compound & space group & case & functional & remark & surface energy per unit area [J m⁻²] \\
\hline
NaBaPd & Pnma & (102) slab & r2SCAN & - & 0.4 \\
tungsten difluoride dioxide & R3c & (11-20) slab & r2SCAN+rVV10 & - & 0.5 \\
ditungsten trinitride & P6$_3$/mcm & (11-24) slab & r2SCAN & - & 2.5 \\
SrRhGe$_3$ & P4/nmm & (103) slab & r2SCAN & - & 0.5 \\
Li$_4$CaO & I4/mmm & (110) slab & r2SCAN & - & 0.5 \\
YHf$_2$Au$_7$ & P4/nmm & (110) slab & r2SCAN & - & 1.1 \\
spinel CuRh$_2$S$_4$ & - & (311) slab & r2SCAN & - & 0.9 \\
Al$_7$Te$_{10}$ & R32 & (02-21) slab & r2SCAN+rVV10 & may be polar & 0.5 \\
HgBeSiO$_4$ & I-4 & (112) slab & r2SCAN & - & 0.9 \\
Zn$_2$Sn$_3$Ta$_2$O$_{13}$ & P-1 & (12-1) slab & r2SCAN & perhaps lowered by a distortion & 1.2 \\
InIr$_3$Te$_2$S$_3$ & P2$_1$2$_1$2$_1$ & (001) slab & r2SCAN+rVV10 & may be polar & 1.2 \\
La$_3$BiO$_3$ & Pnnm & (010) slab & r2SCAN & - & 0.6 \\
LaPtGa2 & Cmcm & (010) surface & r2SCAN & - & 1.0 \\
GeIrO$_4$ & Cmmm & (310) slab & r2SCAN & - & 1.6 \\
VW & Pm-3m & (110) surface & r2SCAN & - & 3.1 \\
Ta$_2$Al$_2$GeSi & Amm2 & (111) slab & r2SCAN & - & 1.6 \\